Calculated properties

Q: What does r²SCAN give for rhombohedral CuGeO₃ (R3̄)?
A: The formation energy is -1.35 eV/atom.

Q: What does r²SCAN give for the (001) surface of La3Pd4Zn4 (Immm) (ending in Pd over 2 Zn)?
A: The surface energy is 1.08 J/m2.